Calculated properties

Calculations on an O atom (bonded to 2 Ga and 1 Zn; 1.86 Å from the defect) at interstitial H (charge +1; as a hydroxyl; nearest metals Ga at 2.4 Å, In at 2.6 Å, Ga at 2.8 Å, Ga at 2.9 Å and Zn at 3.0 Å) in amorphous-phase InGaZnO₄ with DFT-r2SCAN (remark: not checked against measurements; a learned potential made the glass; includes a lasting rearrangement of the glass; without the cell's charged background, about 0.2 eV higher per unit of positive charge; with the core hole its sign may differ) yield an initial-state O 1s binding-energy shift (relative to its element's mean in the defect-free film) of 0.14 eV and an initial-state O 1s binding-energy shift (relative to the same atom without the defect) of 0.16 eV.